* PtSeTe in P3m1: GGA-PBEsol volume 21.8 Å³ per atom
* monoclinic CuH6N2Br in C2/c, monoclinic, Pb incorporated on the Cu sublattice (Pb_Cu), 1/4 substitution: MVS calculated widest gap near the Fermi level 0.978 eV, calculated gap between filled and empty levels 0.723 eV
* Cu2Hg4Al2Te3Se5 in Pm: PET-OMat-S (machine-learned potential) formation energy -0.33 eV per atom
* hexagonal YbAuIn in P-62m, hexagonal, (10-10) face, t_film = 20.2 Å: GGA-PBEsol work function 3.38 eV
* Hf2Nb2TiC5 in R3m, neutral Nb vacancy (site 1 of 2), 40-atom cell: r2SCAN meta-GGA mean outward shift of the defect site's first shell of neighbours 0.071 Å, largest shift of a host atom 0.083 Å
* rhombohedral BaMg2Ag4Zn in R-3m, rhombohedral, neutral vacant Ag site (Va_Ag) (4-fold site), 32-atom simulation cell, with respect to the elemental phases: r2SCAN meta-GGA formation energy 0.34 eV
* tetragonal Nb5CrMn4 in P4/mmm, tetragonal: PET-OMat-S (machine-learned potential) elastic constant C44 59.26 GPa, Poisson's ratio (Hill average) 0.326, longitudinal speed of sound in a polycrystal 6.104 km/s, transverse speed of sound in a polycrystal 3.101 km/s, elastic Debye temperature 423.4 K
* orthorhombic SrSn2Se3 in Pmc21, orthorhombic, (110) face, t_film = 11.3 Å: GGA-PBEsol ionization energy 4.11 eV